First-principles data

formula, system, functional, remark, net Bader charge of the indium atom under attack [e], QTAIM charge of the leaving O atom [e], Bader charge of the molecule's attacking hydrogen [e], atoms-in-molecules (AIM) net charge of the transferred hydrogen [e]
amorphous InGaZnO4, "reaction In-O + H2 → In-H + H-O of one molecule with one In-O bond, at one 2.09 Å bond picked for a low transition state, with the attacked In bonded to 5 O, and the leaving O to 1 Zn and 2 In at angles of 93° and 132° to the bond, in the product", r²SCAN+rVV10, a learned potential made the glass; other bonds change too; reducing the cations instead may be far more favourable, 1.76, -1.28, -0.36, 0.59